crystal; symmetry; system; theory; remark; result
Al2Cu; I4/mcm, no. 140; Ge impurity, rich limits from the elemental reference phases or the onset of spontaneous vacancy formation, neglecting secondary compound phases; DFT (r2SCAN); this method missed its lab check; "equilibrium activation energy of diffusion by Al vacancies, from its most stable site (Cu-rich) 1.67 eV; equilibrium activation energy of diffusion by Al vacancies, from its most stable site (Al-rich) 1.91 eV"
Al3Ti; I4/mmm, no. 139; Ga impurity, rich limits from the elemental reference phases or the onset of spontaneous vacancy formation, neglecting secondary compound phases; DFT (r2SCAN); "this method missed its lab check; this route is in doubt"; "equilibrium activation energy of diffusion by Al vacancies, from its most stable site (Ti-rich) 2.95 eV; equilibrium activation energy of diffusion by Al vacancies, from its most stable site (Al-rich) 3.54 eV"
ScAl3; Pm-3m, no. 221; Na impurity, rich limits from the elemental reference phases or the onset of spontaneous vacancy formation, neglecting secondary compound phases; RPBE on r2SCAN geometries; the same calculation in r2SCAN missed its lab check; "equilibrium activation energy of diffusion by Al vacancies, from its most stable site (Al-rich) 3.25 eV; equilibrium activation energy of diffusion by Al vacancies, from its most stable site (Sc-rich) 1.70 eV"
AlRu; Pm-3m, no. 221; Ni impurity, rich limits from the elemental reference phases or the onset of spontaneous vacancy formation, neglecting secondary compound phases; DFT (r2SCAN); "this method missed its lab check; this route is in doubt"; "equilibrium activation energy of diffusion by Al vacancies, from its most stable site (Ru-rich) 6.42 eV; equilibrium activation energy of diffusion by Al vacancies, from its most stable site (Al-rich) 10.69 eV"
AlNi; Pm-3m, no. 221; Mn impurity, rich limits from the elemental reference phases or the onset of spontaneous vacancy formation, neglecting secondary compound phases; DFT (r2SCAN); this method missed its lab check; "equilibrium activation energy of diffusion by Al vacancies, from its most stable site (Ni-rich) 3.09 eV; equilibrium activation energy of diffusion by Al vacancies, from its most stable site (Al-rich) 4.51 eV"